Computed values

| Formula | System | Theory | Remark | Log10 of the net rate per site in s⁻¹, ignoring competing reactions (150 °C) | Log10 of the net rate per site in s⁻¹, ignoring competing reactions (250 °C) | Log10 of the net rate per site in s⁻¹, ignoring competing reactions (350 °C) |
|---|---|---|---|---|---|---|
| amorphous HfO2 with 6.7 OH/nm² | reaction [C4H9S]* + GaMe3 → Me* + [C4H9S]GaMe2 (GaMe3 = trimethylgallium) at a full inhibitor layer of butanethiol (bound by BuSH + OH* → C4H9S* + H2O; 3.3 per nm²), surface cell area 1.19 nm², p = 10 Pa | transition-state theory on optB88-vdW//r2SCAN+rVV10 | not checked against measurements; from a constrained structure, not a true saddle; one patch of a glass that a learned potential made; the products lie above the transition state; with estimated vibrations | -5.2 | -4.7 | -4.3 |